DFT results

formula & space group & system & functional & remark & formation energy [eV] \\
\hline
Mg₂O₈Zr₃ & P6₃mc & neutral Mg-on-Zr antisite, 26-atom cell, chemical potentials of the pure elements & rSCAN & doubtful: it includes the strain energy of another functional's geometry & 7.07 \\
CdMgTe₂ & P3m1 & neutral Mg-on-Cd antisite, 36-atom cell, chemical potentials of the pure elements & BLYP & doubtful: it includes the strain energy of another functional's geometry & -1.29 \\